Task: estimate the DFT-LDA result for YIr$_2$B$_2$(010) surface (Fddd, #70) (4.6 Å thick film).
Answer: computed band gap 0.0 eV